DFT results

compound & symmetry & case & method & result \\
\hline
Al$_{7}$Cu$_{2}$Ru$_{5}$ & No. 123 & - & SCAN & average DOS within approximately ±0.4 eV of the Fermi level 0.421 states/eV per atom \\
anti-ThCr2Si2-type BiLa$_{2}$O$_{2}$ & - & C at the O position, with 25% carbon & PBEsol & average DOS within approximately ±0.4 eV of the Fermi level 0.529 states/eV per atom \\
CuAl$_{2}$ & No. 164 & biaxial ε$_{∥}$ = +2% in (0001) ∥ {111}_cubic & PBE+rVV10L & average DOS within approximately ±0.4 eV of the Fermi level 0.300 states/eV per atom \\
ordered Ta$_{0.5}$Nb$_{0.5}$C & No. 123 & - & LDA & average DOS within approximately ±0.4 eV of the Fermi level 0.334 states/eV per atom \\
TaZrC$_{2}$ & No. 166 & neutral vacancy on the Ta sublattice, 28 atoms per supercell & PBEsol & average DOS within approximately ±0.4 eV of the Fermi level 0.263 states/eV per atom \\
W$_{3}$TaC$_{4}$ & No. 25 & Se at the C position (next to 2 Ta and 4 W), on 1 of 16 sublattice sites & PBE & average DOS within approximately ±0.4 eV of the Fermi level 0.249 states/eV per atom \\
GaCr$_{2}$C MAX phase & - & - & r2SCAN & average DOS within approximately ±0.4 eV of the Fermi level 0.794 states/eV per atom \\
WNbS$_{4}$ & No. 187 & - & LDA & average DOS within approximately ±0.4 eV of the Fermi level 0.363 states/eV per atom \\
V$_{10}$B$_{4}$PbSi & No. 97 & - & LAK & average DOS within approximately ±0.4 eV of the Fermi level 0.436 states/eV per atom \\
ScLa$_{3}$Ge$_{3}$ & No. 187 & Ti at the Sc position, on 1 of 4 sublattice sites & PBE & average DOS within approximately ±0.4 eV of the Fermi level 0.721 states/eV per atom; spin polarisation of the electronic states near the Fermi level 8.71 %; total spin moment m$_{s}$ of the cell 0.997 μ_B; largest atomic spin magnetic moment 0.599 μ_B \\
CaIn2Si2 & P2 & As substituting for Si (5-fold site), 1 in 12 & PBEsol & average DOS within approximately ±0.4 eV of the Fermi level 0.205 states/eV per atom \\
ordered W$_{0.5}$Mo$_{0.5}$ & No. 12 & Ta at the W position (next to 4 Mo and 4 W), on 1 of 12 sublattice sites & PBEsol & average DOS within approximately ±0.4 eV of the Fermi level 0.542 states/eV per atom \\